First-principles data

gaseous 1-methylcyclopentadiene (MeCpH), C atom (bonded to H and 2 C; C-C 1.35 to 1.50 Å), molecule in isolation
functional: HSE06 ΔSCF on r²SCAN+rVV10 geometries
core-level C 1s binding energy (from the vacuum level, calibrated to one measured line): 289.79 eV
core-level C 1s binding-energy shift (relative to C bonded to 4 H in gaseous CH4): -1.05 eV

β-Si3N4 (0001) facet functionalized with NH2 at 6.0/nm² and NH at 6.0/nm², C atom (in C10H24N3W; bonded to N and 3 C; one of 2 alike) of the adsorbed product of the step N-H* + W(NtBu)2(NMe2)2 → N-W(NtBu)2(NMe2)* + HNMe2, 0.67 nm⁻² coverage
functional: HSE06 ΔSCF on r²SCAN+rVV10 geometries
remark: its lab check passed, but had no case like this; the product may have lower forms
core-level C 1s binding energy (from the vacuum level of the adsorbate-free surface, calibrated to one measured line): 290.22 eV